DFT results

Formula; Space group; Case; observed; Functional; Remark; Result
A15 trivanadium silicide; Pm-3n; ε_biax = +3% in the (001) plane; -; LDA; -; "density of states within about 0.2 eV of the Fermi level 1.235 states/eV per atom; energy relative to the unstrained cell 18.34 meV/atom; mean in-plane stress, positive in tension 9.429 GPa"
bismuth cobaltite; R3c; -; -; LDA; doubtful: the average over energy may be far from the value at the Fermi level itself, and can even change the other way; density of states within about 0.2 eV of the Fermi level 0.358 states/eV per atom
intermetallic TaMo2W4Al; P4/mmm; -; -; PBEsol; -; density of states within about 0.2 eV of the Fermi level 0.761 states/eV per atom
intermetallic PtSn4; P4/nbm; -; -; PBEsol; doubtful; density of states within about 0.2 eV of the Fermi level 0.429 states/eV per atom
Cu5NiSn2; Amm2; -3% biaxial strain in the (010) plane, other dimensions held; -; MS2; -; density of states within about 0.2 eV of the Fermi level 0.377 states/eV per atom
intermetallic HfCrFe2; P4/mmm; -3.6% strain along the [001] axis, no transverse cell relaxation; -; LDA; -; "density of states within about 0.2 eV of the Fermi level 1.138 states/eV per atom; mean Fermi velocity 2.010 10⁵ m/s"
HfSTe; P3m1; +2% strain along the [11-20] axis, no transverse cell relaxation; -; LDA; -; "density of states within about 0.2 eV of the Fermi level 0.204 states/eV per atom; mean Fermi velocity 3.704 10⁵ m/s"
titanium niobium carbide (TiNbC2); R-3m; -; -; RPBE; -; "density of states within about 0.2 eV of the Fermi level 0.319 states/eV per atom; mean Fermi velocity 6.093 10⁵ m/s"
Pt2Si3; P63/mmc; -1.5% biaxial strain in the (0001) plane; -; PBE; -; "density of states within about 0.2 eV of the Fermi level 0.305 states/eV per atom; energy relative to the unstrained cell 7.046 meV/atom; mean in-plane stress, positive in tension -4.765 GPa"
intermetallic NiCdBi8; C222; -; -; revPBE; -; density of states within about 0.2 eV of the Fermi level 0.600 states/eV per atom
rutile vanadium dioxide; -; -; -; LDA; -; density of states within about 0.2 eV of the Fermi level 0.776 states/eV per atom
intermetallic Co2Ni3Cu2; R3m; ε_biax = -2% in the (0001) plane; -; PBE; -; "density of states within about 0.2 eV of the Fermi level 0.974 states/eV per atom; spin polarisation near the Fermi level -63.72 %; largest spin moment on one atom 1.754 μB; energy relative to the unstrained cell 11.87 meV/atom; mean in-plane stress, positive in tension -9.001 GPa"
strontium copper oxide (SrCu2O3); Cmmm; at 1.5 GPa; -; r2SCAN+SOC; -; density of states within about 0.2 eV of the Fermi level 0.303 states/eV per atom
Ge2SbGaTe5; P3m1; -; -; r2SCAN+rVV10; -; density of states within about 0.2 eV of the Fermi level 0.229 states/eV per atom
TiHfCN; R3m; +3.6% strain applied along the [1-100] axis; -; LDA; -; "density of states within about 0.2 eV of the Fermi level 0.318 states/eV per atom; mean Fermi velocity 6.174 10⁵ m/s"
cubic Laves phase MgCu2; -; at 10 GPa; -; RPBE; -; density of states within about 0.2 eV of the Fermi level 0.405 states/eV per atom
NbSe2; -; sheet, +1% uniaxial strain along a shortest lattice vector; -; PBE; -; "density of states within about 0.2 eV of the Fermi level 0.914 states/eV per atom; energy relative to the unstrained cell 0.694 meV/atom; uniaxial stress, positive in tension 0.730 N/m"
MoReTe4; P-6m2; -; -; LDA; -; "density of states within about 0.2 eV of the Fermi level 0.678 states/eV per atom; largest spin moment on one atom 0.001 μB; spin polarisation near the Fermi level 14.42 %"
manganese cobalt oxide (Mn3Co2O5); R-3m; -; -; LDA; -; "density of states within about 0.2 eV of the Fermi level 0.959 states/eV per atom; spin polarisation near the Fermi level -24.89 %; largest spin moment on one atom 4.180 μB"
intermetallic TaAl; P4/mmm; -; -; r²SCAN; doubtful; density of states within about 0.2 eV of the Fermi level 0.353 states/eV per atom
Mn3Ru3AsP2; P-6; -; -; PBEsol; -; "density of states within about 0.2 eV of the Fermi level 0.645 states/eV per atom; spin polarisation near the Fermi level -6.06 %; largest spin moment on one atom 3.377 μB"
alpha-iron; -; -; ordered moment 2.18 μB (for Fe, spin moment, 3d plus 4s, neutron diffraction); PBE; -; "density of states within about 0.2 eV of the Fermi level 0.969 states/eV per atom; mean Fermi velocity 3.975 10⁵ m/s; spin polarisation near the Fermi level 46.42 %; largest spin moment on one atom 2.166 μB"
Sn4SSe2Te; Pm; on the lattice of Ge4SSe2Te; -; rev-vdW-DF2; doubtful; density of states within about 0.2 eV of the Fermi level 0.063 states/eV per atom
WSiO4; I-4m2; -; -; PBE; -; density of states within about 0.2 eV of the Fermi level 0.482 states/eV per atom